Calculated properties

dissociative electron capture by FeBr yielding Fe⁻ + Br in the gas phase; ωB97M-V//ωB97X-D3(BJ) (remark: not checked against measurements; unsure, as CCSD(T) disagrees; includes a large, rough spin-orbit shift; a ground state's spin is unsure); thermochemical threshold E_th(0 K) 2.55 eV
EI fragmentation IrH(PF3) + e⁻ → [PF3]⁺ + IrH + 2e⁻ (gas phase); B2GP-PLYP-D3(BJ)//ωB97X-D3(BJ) (remark: not checked against measurements; includes a large, rough spin-orbit shift); thermochemical threshold E_th(0 K) 13.80 eV